We ran r2SCAN molecular dynamics on the recoil ejection of Br from the surface of hydroxylated α-Al2O3(0001), with 15.3 bridging OH per nm², then modified (OH replaced by Br: 0.7 per nm²) (primary knock-on atom Br in the topmost position, 1 Br–Al bond to the slab, directed along the normal toward vacuum, 1.37 nm² cell, 0 K) (remark: not checked against measurements; it probably comes clear as an ion, and the cost of making it neutral is counted) and found that its estimated outward kinetic energy of the ejected Br atom after a recoil of 5.596 eV is 0.12 eV.